Simulation summary

* orthorhombic TaPt [Pmma], +2% uniaxial strain along [001]: r²SCAN density of states within about 0.2 eV of the Fermi level 0.802 states/eV per atom, mean Fermi velocity 3.932 10⁵ m/s, energy relative to the unstrained cell 6.720 meV/atom, uniaxial stress, positive in tension 6.434 GPa